Ti15VO24 in P1
functional: r2SCAN+U
G: 74 GPa
Young's modulus: 198 GPa

struvite-type TlMgPO₄·6H₂O
functional: r2SCAN+rVV10
magnetization M: 0.0 μB per atom

Mn₉Co₄Ga₁₁ in C2/m, no. 12
functional: DFT (r2SCAN)
D_calc: 7.50 g/cm³
signed distance to the hull of all other phases (positive above): 98 meV per atom
cohesive energy per atom: 3.44 eV per atom
electronic DOS g(EF): 0.49 per eV per atom

Fe3B7O13I in R3c
functional: r2SCAN+U
magnetization M: 0.0 μB per atom

BiSb₃Se₆ in P2₁/m, no. 11
functional: r2SCAN+rVV10
D_calc: 6.13 g/cm³
signed distance to the hull of all other phases (positive above): 23 meV per atom
cohesive energy per atom: 3.02 eV per atom

alpha-copper metavanadate
functional: r2SCAN+U+rVV10
D_calc: 4.51 g/cm³
signed distance to the hull of all other phases (positive above): -18 meV per atom

As₂TeSe₂ in C2/m, no. 12
functional: DFT (r2SCAN)
bulk modulus B: 18 GPa

Zr₆RhTe₂ in P6̄2m, no. 189
functional: DFT (r2SCAN)
heat of formation: -0.7 eV per atom

Mn₄FeCo₃ in Immm, no. 71
functional: DFT (r2SCAN)
D_calc: 7.76 g/cm³
signed distance to the hull of all other phases (positive above): 58 meV per atom
cohesive energy per atom: 4.14 eV per atom
electronic DOS g(EF): 0.25 per eV per atom

wurtzite-derived Mg₂SbN₃
functional: the RPA on a reaction (on r2SCAN's orbitals)
exothermicity of O₂ uptake (RPA): 9.31 eV per molecule

CoNi₅ in P4/mmm, no. 123
functional: DFT (r2SCAN)
bulk modulus B: 223 GPa

LiMgAlH6 in R3
functional: DFT (r2SCAN)
remark: the crystal is unstable
reaction energy for H₂ evolution: 0.07 eV per molecule

Ba₃Ti₃O₈ in C2/m, no. 12
functional: DFT (r2SCAN)
remark: the magnetic order is undecided
maximum local magnetic moment: 0.41 μ_B
saturation magnetization: 0.12 T
Fermi-level spin polarization magnitude: 95 %
energetic preference for ferromagnetism over the lowest-lying alternative ordering: 3 meV per magnetic atom

TiAl3-type TaPd₃ (114)
functional: DFT (r2SCAN)
surface energy σ: 2.3 J m⁻²

Ti₃WC₄ (011̄8) in R3̄m, no. 166
functional: DFT (r2SCAN)
workfunction: 4.0 eV

CaRh₂Ge₂ in I4/mmm, no. 139
functional: DFT (r2SCAN)
V/N: 18 Å³ per atom